Simulation summary

tetragonal InTe [I4/mcm], (100) surface by r2SCAN+rVV10 -> surface energy γ 0.30 J/m²
HfGe2 [P6222], (11-21) surface by r2SCAN -> surface energy γ 1.38 J/m²
NaMgBO3(011) [C2/c] by r2SCAN -> surface energy γ 0.92 J/m²
Ta2V3Ge(10-10) [P6_3/mmc] by r2SCAN -> surface energy γ 2.42 J/m²
Ta4BeAl(111) [P4/mcc] by r2SCAN -> surface energy γ 2.98 J/m²
TiIrBe2 [Fm-3m], (110) surface by r2SCAN -> surface energy γ 2.52 J/m²
K2MgGeTe4 [I-42m], (110) surface by r2SCAN+rVV10 -> surface energy γ 0.31 J/m²
Pd5CuIn2(001) [P4/mmm] by r2SCAN -> surface energy γ 1.48 J/m²
Ta2Pd(115) [Fmmm] by r2SCAN -> surface energy γ 2.48 J/m²
Nb2CP [P63/mmc], (10-12) surface by r2SCAN -> surface energy γ 2.17 J/m²
CsK2Ag3As2(0001) [R-3m] by r2SCAN+rVV10 (remark: may be polar) -> surface energy γ 0.52 J/m²
V2AlB6(11-21) [P6/mmm] by r2SCAN -> surface energy γ 2.16 J/m²
Na2Pd6B(111) [Fm-3m] by r2SCAN -> surface energy γ 1.13 J/m²
CdSiBi2 [I-42d], (116) surface by r2SCAN+rVV10 -> surface energy γ 0.49 J/m²
Ti5Ga3B(11-20) [P6_3/mcm] by r2SCAN -> surface energy γ 2.09 J/m²
PoO2 [Fm-3m], (100) surface by r2SCAN (remark: perhaps lowered by a distortion) -> surface energy γ 0.67 J/m²